WC run on Co2C (space group Pnnm), -2.25% uniaxial strain along [100] (remark: doubtful: the average over energy may be far from the value at the Fermi level itself, and can even change the other way) finished: DOS near EF (about ±0.2 eV) = 0.890 states/eV per atom
r²SCAN run on Pt2Mo-type VNi2 finished: d_max from V to its first coordination shell = 2.508 angstrom
PET-MAD-S 1.6+D3(BJ) (machine-learned potential) run on RuN3O3Br (space group P63mc) (remark: without LO-TO splitting) finished: highest Γ-point phonon frequency = 1891 cm⁻¹
HSE06 run on Ir3P2 (space group P-4m2) finished: volume per atom = 14.2 A^3/atom
SevenNet-l3i5+D3(BJ) (machine-learned potential) run on KBe2BO3F2 (space group R32), started as R32 finished: formation energy from the elements = -2.88 eV atom⁻¹
MACE-MPA-0 (machine-learned potential) run on Hg5S2SeTe2 (space group C2/m) finished: volume per atom = 26.0 A^3/atom
vdW-DF-cx run on Ca6SO2Cl6 (space group P-31m) finished: theoretical minimum vertical band gap = 3.934 eV
PET-MAD-S 1.6 (machine-learned potential) run on ZrNb2C2 (space group Immm) (remark: without LO-TO splitting) finished: highest Γ-point phonon frequency = 599 cm⁻¹